First-principles data

With r²SCAN, we obtain for ErCo3B2 (space group P6/mmm) an enthalpy of formation of -0.45 eV per atom. Calculations on iron digermanide (space group #140) with r²SCAN yield an enthalpy of formation of 0.09 eV per atom. Calculations on GaIr2SbTa2 (space group #122) with r2SCAN+rVV10 yield an enthalpy of formation of -0.63 eV per atom. Calculations on Be15Mg15S32Tl2 (space group #81) with r2SCANh yield an enthalpy of formation of -1.31 eV per atom. Calculations on Ag3HgPd4 (space group #166) with r²SCAN yield an enthalpy of formation of -0.10 eV per atom. With r²SCAN, we obtain for Cr4MgPd5Pt2 (space group #123) an enthalpy of formation of -0.37 eV per atom. With r2SCAN+rVV10, we obtain for BaGa5Y4 (space group #63) an enthalpy of formation of -0.69 eV per atom. With r2SCAN+U, we obtain for As7Ba8Cu3HO32S (space group #1) an enthalpy of formation of -2.15 eV per atom. With HSE06+D3, we obtain for TlAl3P4S16 (space group P-4) an enthalpy of formation of -0.56 eV per atom. With r²SCAN, we obtain for MnO5Ti2 (space group #15) an enthalpy of formation of -2.98 eV per atom. With r2SCAN+rVV10, we obtain for SeO2 (space group P41212) an enthalpy of formation of -0.70 eV per atom. As measured, SeO2 (P42/mbc) has a formation enthalpy of -230 kJ/mol (298 K). With r²SCAN, we obtain for Hf2O5Sn (space group #29) an enthalpy of formation of -3.17 eV per atom. Calculations on BaCaSn2 (space group #11) with r²SCAN yield an enthalpy of formation of -0.78 eV per atom. With r2SCAN+rVV10, we obtain for AgSSb (space group #62) an enthalpy of formation of -0.10 eV per atom. With r²SCAN, we obtain for CoGaTh (space group #129) an enthalpy of formation of -0.43 eV per atom. Calculations on FeGa2Ni5 (space group #123) with r²SCAN yield an enthalpy of formation of -0.26 eV per atom. With r2SCAN+D4, we obtain for GePtSe4 (space group #10) an enthalpy of formation of -0.37 eV per atom. Calculations on In16O55SeSn16 (space group #35) with r²SCAN yield an enthalpy of formation of -1.74 eV per atom. Calculations on monoclinic TlGaSe2 (space group C2/c) (no spin) with r2SCAN+rVV10 yield an enthalpy of formation of -0.67 eV per atom. Calculations on La2O32Sr29 (space group #139) with HSE06 yield an enthalpy of formation of -2.80 eV per atom. With r²SCAN, we obtain for Ba2Zn(BO3)2 (space group R-3m) an enthalpy of formation of -2.72 eV per atom. With r²SCAN, we obtain for In2Rh3Ti (space group #65) an enthalpy of formation of -0.67 eV per atom. With r²SCAN, we obtain for Ba2InO6Pa (space group #148) an enthalpy of formation of -3.15 eV per atom. With r2SCAN+rVV10, we obtain for TcB3O8 (space group P21) an enthalpy of formation of -2.06 eV per atom.